Calculated properties

SOGGA run on Ag₃Cd (Cmcm, #63) finished: volume per atom = 17.1 A^3/atom